crystal; space group; theory; result
Ba3Cu2Zn2Sb4; #164; r2SCAN+rVV10; "mean Bader effective charge QB of Ba 1.29 e; mean Bader effective charge QB of Cu -0.22 e; mean Bader effective charge QB of Zn 0.35 e; mean Bader effective charge QB of Sb -1.03 e"
Pt4GaSi3; #6; r²SCAN; "mean Bader effective charge QB of Pt -1.09 e; mean Bader effective charge QB of Ga 0.79 e; mean Bader effective charge QB of Si 1.19 e"
Sr2Pd3AlGe4; P-4m2; r²SCAN; "mean Bader effective charge QB of Sr 1.39 e; mean Bader effective charge QB of Pd -0.78 e; mean Bader effective charge QB of Al 1.50 e; mean Bader effective charge QB of Ge -0.48 e"
Rb6SnCl8; #148; r2SCAN+rVV10; "mean Bader effective charge QB of Rb 0.86 e; mean Bader effective charge QB of Sn 1.31 e; mean Bader effective charge QB of Cl -0.81 e"